D022 Pd3V, (116) face | DFT-r2SCAN | work function 4.46 eV
Fe3VO7 [R3m] | r2SCAN+U | magnetic moment 0.00 μB/atom